Simulation summary

According to DFT (LDA), CrFeGe2 (Fm-3m) has an enthalpy of formation of 0.0 eV atom⁻¹.
According to DFT (r2SCAN), Mg2 Pb1 Se2 Sn1 Te2 (P3m1) ((2,2) superlattice) has an orientationally averaged effective hole mass (harmonic average) of 0.737 m_0.
According to DFT-PBEsol, TiAu2 (P6/mmm) has a DOS near E_F (about ±0.4 eV) of 0.691 states/eV per atom.
At the MACE-MPA-0 (machine-learned potential) level, Sc4Ag2MgCu (C2/m) (2 + 2 superlattice) shows a bulk modulus of 64 GPa.